Computed values

Task: estimate the PW6B95-D3(BJ)//ωB97X-D3(BJ) result for the exchange reaction Ti(CH₃)Cl₃(g) + SiH₂Cl₂(g) → TiCl₄(g) + SiH₂ClCH₃(g) (remark: not checked against measurements).
Answer: H(products) − H(reactants) at 298 K -69.2 kJ mol⁻¹

Q: What does LC-ωPBE-D3(BJ)/SMD//B3LYP-D4 give for Ge(SiH₃)₂(OH)-H + HF₂⁻ (aqueous Ge-H cleavage, SiGe cluster model) (3 further explicit waters, etchant at 1 mol/L, direct path with no adduct) (remark: this method missed its lab check; the change with temperature is unreliable; ωB97M-V's barriers for Ge and SiGe are far above those from measured etch rates)?
A: The base-10 logarithm of the per-bond Eyring rate in s⁻¹ at 80 °C and an etchant concentration of 1 mol L⁻¹ is -6.2.

Task: estimate the HSE06 result for the Se_O defect in InGaZnO₄ (P2/m) (Ga and Zn ordered in rows, charge +3, spin 1/2, on the O site with 1 Ga and 3 In at a mean 2.15 Å, about C1 symmetry, nucleus: O with 1 Zn at 2.00 Å, 2 In at 2.18 to 2.19 Å and 1 Se at 2.28 Å, 2.28 Å from the atom with the most spin) (remark: this charge is never the stable one).
Answer: isotropic hyperfine interaction with the oxygen-17 nucleus -112 MHz, ¹⁷O dipolar hyperfine coupling T (A∥ = a_iso + 2T) -52.3 MHz, quadrupolar coupling constant χ of oxygen-17 -4.64 MHz, EFG asymmetry (Vxx − Vyy)/Vzz 0.34, N↑ − N↓ in the atom's Voronoi cell 0.325 electrons and integrated s spin density inside the atomic PAW sphere 0.015 electrons

Q: What does rev-vdW-DF2 give for atomic Cl adsorbed on bare NiSi(010), in the setting Pnma, whose b is the shortest axis (coverage 0.89 per nm²) (remark: not checked against measurements; may include a relaxation of the slab itself; the thin slab distorts; the surface is metastable, as it has a lower form)?
A: The adsorption energy (negative if bound) is -3.75 eV and the binding energy relative to ½ Cl₂ (negative = more stable than ½ Cl₂) is -2.34 eV.

Task: estimate the ωB97M-V//ωB97X-D3(BJ) result for the gas-phase dissociative electron attachment e⁻ + Ru(CO)4(NCMe) → Ru(CO)4⁻ + MeCN (NCMe: acetonitrile) (remark: not checked against measurements).
Answer: thermochemical threshold at 0 K -0.87 eV

Q: What does r2SCAN+rVV10 give for wurtzite AlN alloyed with Y at 25% of the cation sites (stress-free, one quasi-random Al36Y12N48 cell, uniform polarization reversal through the layered hexagonal structure)?
A: The V‡ per cation site is 23.09 Å3, the saddle-point c/a ratio is 1.294 and the theoretical band gap Eg (at the transition state) is 2.06 eV.

Task: estimate the r2SCAN+rVV10//rev-vdW-DF2 result for CH₂CCH adsorbed on the Si-terminated TaSi₂(101̄2) surface (remark: the same calculation in rev-vdW-DF2 missed its lab check; the surface itself rearranges).
Answer: formation energy relative to CH₄(g) and H₂(g) 3.15 eV

Task: estimate the optB88-vdW//r2SCAN+rVV10 result for the reaction N-H* + HfCp2Me2 → N-Hf(C5H5)2Me* + CH4 (HfCp2Me2 = bis(cyclopentadienyl)dimethylhafnium) on AlN(0001) with 75% of the surface Al atoms bearing NH₂ and 25% bearing NH₃ (1.00 nm² cell) (remark: r2SCAN+rVV10 missed its lab check on barriers; a higher saddle may lie on the way; an approximate top, which may be no true saddle; the polar slab has an unscreened field; the saddle may be that of another motion).
Answer: ΔE‡ (from the adsorbed state) 2.31 eV and ETS − E(separated reactants) 1.49 eV

Q: What does r2SCAN+rVV10 give for a free-standing (101) film of 8 cation layers cut from polar orthorhombic (Pca21) Hf0.5Zr0.5O2 (polar axis c, Hf and Zr in alternate planes, with 2 × (OH⁻ added on the positive face and H⁺ added on the negative face) per 37 Å² cell) (remark: not checked against measurements; it may have no barrier to the lower form; only metastable)?
A: The cation interlayer relaxation Δd_1,2 vs. bulk (counted from the P+ surface) is -11.9 %, the cation interlayer relaxation Δd_2,3 vs. bulk (counted from the P+ surface) is 6.4 %, the cation interlayer relaxation Δd_3,4 vs. bulk (counted from the P+ surface) is -6.9 %, the cation interlayer relaxation Δd_4,5 vs. bulk (counted from the P+ surface) is 3.4 %, the cation interlayer relaxation Δd_5,6 vs. bulk (counted from the P+ surface) is -7.6 % and the cation interlayer relaxation Δd_6,7 vs. bulk (counted from the P+ surface) is 4.9 %.

Task: estimate the transition-state theory on optB88-vdW//r2SCAN+rVV10 result for the reaction SiMe3(NHSiMe3) → Si2C5H16N* + CH3* (SiMe3(NHSiMe3) = hexamethyldisilazane) on clean Ru(0001) surface (1.01 nm² cell, gas at 10 Pa) (remark: r2SCAN+rVV10 missed its lab check on sticking probabilities; with estimated vibrations).
Answer: base-10 logarithm of the per-site net rate in s⁻¹ at 150 °C, assuming no competing reactions -0.8, base-10 logarithm of the per-site net rate in s⁻¹ at 250 °C, assuming no competing reactions -1.2, base-10 logarithm of the per-site net rate in s⁻¹ at 350 °C, assuming no competing reactions -1.5 and base-10 logarithm of the per-site net rate in s⁻¹ at 450 °C, assuming no competing reactions -1.7

Task: estimate the PBEsol result for HfO₂ (Pbcn, SG 60) (stress-free).
Answer: shortest axis of the pseudocubic unit cell 4.905 Å, intermediate edge length of the pseudocubic cell 5.200 Å and longest pseudocubic lattice parameter 5.715 Å

Q: What does r2SCAN+rVV10 give for a short-circuited Ru(0001)/wurtzite Al₀.₆₇Sc₀.₃₃N(0001)/Ru(0001) capacitor (6 cation planes thick, ordered alloy with zigzag chains of the rarer cation, hcp Ru strained to fit the film, abrupt single-domain model) (remark: not checked against measurements)?
A: The mean bulk cation–anion polar displacement along the out-of-plane direction is 0.50 Å.

Q: What does optB88-vdW//r2SCAN+rVV10 give for the reaction C2H3O* → CH3* + CO* at a full inhibitor layer of acetic acid (bound by AcOH → C2H3O* + O* + ½ H2; 3.9 per nm²) on clean Mo(110) surface (1.54 nm² cell) (remark: r2SCAN+rVV10 missed its lab check on layers' densities and losses)?
A: The activation energy Ea is 1.32 eV.

Q: What does r2SCAN give for the Σ59 (553)[1-10] symmetric tilt grain boundary in fcc Ag?
A: The shortest Ag-Ag contact is 2.71 Å.

Task: estimate the ωB97X-D3(BJ) result for gaseous CClBrI2⁻ (doublet, anion of: bromochlorodiiodomethane).
Answer: largest bromine–carbon–iodine bond angle 110 degrees, smallest Cl–C–I valence angle 109 degrees, largest chlorine–carbon–iodine bond angle 111 degrees and angle I-C-I 109 degrees

Q: What does r2SCAN give for B on Si's site next to C on O's site in α-quartz SiO2 (P3221) (in its lowest form at each charge) (remark: the supercell may bias an open shell's anisotropy; not checked against measurements)?
A: The slope of the defect formation energy versus biaxial strain in the (001) plane (tensile positive) for charge state 0 is 132 meV/%, the strain sensitivity of the defect formation energy under [100] uniaxial tensile stress, signed minimum over orientations (q = 0) is 22 meV/% and the maximum ∂E_form/∂ε over orientations, uniaxial tension along [100] with lateral relaxation, charge state 0 is 120 meV/%.

Q: What does r2SCAN give for an O atom (bonded to 3 Ga; 3.45 Å from the defect) at interstitial H (charge -1; as H on metal; nearest metals Ga at 1.5 Å, Ga at 3.0 Å, Ga at 3.1 Å, Ga at 3.1 Å and Ga at 3.2 Å) in amorphous form of Ga₂O₃ (remark: not checked against measurements; a learned potential made the glass; usually not the lowest form at this charge; without the cell's charged background, about 0.2 eV higher per unit of positive charge; with the core hole its sign may differ)?
A: The initial-state O 1s core-level shift (CLS) from the mean O binding energy in the defect-free film is 0.61 eV and the O 1s BE shift (initial state only, same atom, defective minus pristine) is -0.01 eV.

Q: What does r2SCAN give for As-substituted 3C-SiC (F-43m) at a doping level of 1.8×10²¹ atoms/cm³ (3.7% of Si lattice positions) (periodic array of neutral dopants, at the undoped r2SCAN lattice, no spin-orbit coupling) (remark: not checked against measurements)?
A: The number of conduction-band electrons per donor is 1.

Task: estimate the LC-ωPBE-D3(BJ)/SMD//B3LYP-D4 result for the aqueous oxidation of the Si-H bond of Si(SiH3)2F-H (a cluster model of silicon) by HO2⁻ (3 further explicit waters, etchant at 1 mol/L, multistep oxidation) (remark: this method missed its lab check).
Answer: reactant-complex free energy at 25 °C, referenced to the free reactants 8.5 kJ mol⁻¹, ΔG(separated reactants → intermediate adduct) at 25 °C -23.2 kJ mol⁻¹, free energy of the second transition state (H–O bond forming, Si–H and O–O bonds breaking, hydrogen transfer) with respect to the isolated reactants at 25 °C 61.4 kJ mol⁻¹ and ΔG(separated reactants → product complex) at 25 °C -448.4 kJ mol⁻¹

Q: What does r2SCAN-D4//ωB97X-D3(BJ) give for the reactant complex of the gas-phase reaction HfCpCl3 + Si(OH)(NH2)3 → Hf(OSi(NH2)3)Cl3 + CpH (singlet; second reactant: a molecular model of a silanol on nitride; surface modeled: silicon nitride) (remark: not checked against measurements)?
A: The ΔH(298 K) relative to separated reactants is -94.6 kJ mol⁻¹.

Task: estimate the a mean-field microkinetic model on RPBE//rev-vdW-DF2 (worse than guessing on published processes) result for the thermal ALD cycle Ni(CO)₄ → purge → Si₃H₈ → purge for NiSi₂ on the Si-terminated (111) surface of NiSi₂ (doses: 10 Pa for 2 s then 100 Pa for 10 s, with 5 s purges) (remark: this model missed its lab check; growth from the precursor alone may be false; the model has no sink for the precursor's carbon, so any that stays limits growth; no growth of NiSi2; that may be false, as this functional puts deposition too far uphill).
Answer: net areal density of Ni atoms added per cycle at 100 °C 0.00 atoms/nm², net areal density of Si atoms added per cycle at 100 °C 0.00 atoms/nm², net areal density of Ni atoms added per cycle at 200 °C 0.00 atoms/nm², net areal density of Si atoms added per cycle at 200 °C 0.00 atoms/nm², net areal density of Ni atoms added per cycle at 300 °C 0.00 atoms/nm² and net areal density of Si atoms added per cycle at 300 °C 0.00 atoms/nm²

Q: What does r2SCAN+rVV10 give for a single Mn adatom on graphene (remark: this method missed its lab check on barriers)?
A: The lowest hopping diffusion barrier is 0.125 eV.

Task: estimate the HSE06+rVV10 on r2SCAN+rVV10 geometries result for single Nb atom on unsupported single-vacancy (SV) graphene, one C removed and the 3 vacancy-edge atoms exchanged for N (remark: not checked against measurements; the saddle is unconfirmed; leaving the opening costs more).
Answer: through-plane migration barrier across the sheet from the landing site 2.65 eV

Task: estimate the RPBE result for a 2-atom Mo cluster on W(110) (lowest form found, unreacted with the surface) (remark: the same calculation in r2SCAN+rVV10 missed its lab check).
Answer: cluster binding energy per atom vs. separated adatoms on the surface (positive = bound) 0.07 eV, energy to remove one atom from the cluster as an isolated adatom 0.14 eV, formation energy per metal atom (reference: bulk metal) 0.53 eV and E_bind per atom, free-atom reference (positive = stable) 5.12 eV